Simulation summary

Calculations on NiPd2Sn4 (C2/m) with DFT-r2SCAN yield a Ni 3d orbital occupancy per atom of 8.9, an occupied Ni 3d band centre relative to EF of -1.98 eV, a Pd 4d orbital occupancy per atom of 9.3, an occupied Pd 4d band centre relative to EF of -3.55 eV, a Sn 5s orbital occupancy per atom of 1.5 and an occupied Sn 5s band centre relative to EF of -7.26 eV.
With DFT-r2SCAN, we obtain for CuNiY2 (Amm2) a free-carrier plasma energy without interband screening of 4.02 eV, an unscreened plasma energy (minimum over polarisation directions) of 3.09 eV, a lowest bulk plasmon energy of 6.42 eV, a plasmonic figure of merit −ε′/ε″ at 633 nm of 0.27, an αs (opaque sample) of 38 % and a visible light transmission (VLT) through a 10 nm film of 29 %.
With DFT-r2SCAN, we obtain for H4La2S (R-3m) a calculated bandgap of 2.43 eV.
Calculations on AsCs2HSn (P21/m) with r2SCAN+rVV10 yield an occupied As 4s band centre relative to the VBM of -9.90 eV, an As 4p orbital occupancy per atom of 4.1, an occupied As 4p band centre relative to the VBM of -1.62 eV, a H 1s orbital occupancy per atom of 1.3 and an occupied H 1s band centre relative to the VBM of -4.63 eV.
Calculations on needle-like HfSe3Sr with r2SCAN+rVV10 yield a calculated minimum vertical gap between the valence and conduction bands of 1.38 eV and a calculated electronic band gap Eg with SOC included of 1.17 eV.
With r2SCAN+rVV10, we obtain for CeTe6Tl9 (I4/m) an elastic stiffness C11 of 52.9 GPa, an elastic stiffness C12 of 20.8 GPa, an elastic stiffness C13 of 20.2 GPa, an elastic stiffness C33 of 46.9 GPa, an elastic stiffness C44 of 15.9 GPa and an elastic stiffness C66 of 15.3 GPa.
Calculations on BiCs2LaS4 (P2/m) with DFT-HSE06 yield a calculated minimum vertical gap between the valence and conduction bands of 2.93 eV, a calculated electronic band gap Eg with SOC included of 2.09 eV and a calculated minimum vertical band gap in the presence of SOC of 2.38 eV.
With r2SCAN shifted to the HSE06 gap, we obtain for Ga2HfO8Sr3 (P-3m1) an ordinary-ray index of refraction at a wavelength of 589 nm of 1.86 and a refractive index n in the crystallographic c direction at λ = 589 nm of 1.93.
With DFT-r2SCAN, we obtain for HfLi2S3 (C2/m) an average electron effective mass of 0.58 mₑ.
Calculations on MgNb5Rh6 (P2/m) with DFT-r2SCAN yield a zz component of the Mg electric-field-gradient tensor in its principal axis system of -0.56 ×10²¹ V/m², a (Vxx − Vyy)/Vzz at the Mg site of 0.63, a Mg quadrupolar coupling constant CQ (absolute value) of 2.71 MHz and a max. NQR freq. (Mg) of 0.763 MHz.
Calculations on Cu2Sc7Se2 (Imm2) with DFT-r2SCAN yield a volume per atom of 20.2 Å³/atom.
Calculations on KLa2O6Ta (C2/m) with DFT-r2SCAN yield a closest Ta–O contact distance of 1.84 Å, a closest La–O contact distance of 2.37 Å and a closest K–O contact distance of 2.62 Å.